Computed values

MAX-phase V2GaC(0001)/orthorhombic MgSiN2(010)
functional: r²SCAN+rVV10
remark: this method failed a lab check: work of separation
ideal work of separation: 2.97 J m⁻²

a-Si0.6Nd0.4O1.1N0.47/4H-SiC
functional: r²SCAN with hybrid band edges
remark: a learned potential made the glass; 4f levels left out
valence band offset (VBO, barrier for holes from 4H-SiC into Si0.6Nd0.4O1.1N0.47): 0.777 eV

α-Ti2Se(010)/α2-Ti3Al(0001)
functional: r²SCAN+rVV10
ideal work of separation: 3.22 J m⁻²
shortest interatomic distance across the interface: 2.38 angstrom
contact potential difference Φ(Ti2Se) − Φ(Ti3Al): -0.577 eV

Zr2Te (space group P-62m), (20-21) slab
functional: r2SCAN meta-GGA
surface energy σ: 0.93 J m⁻²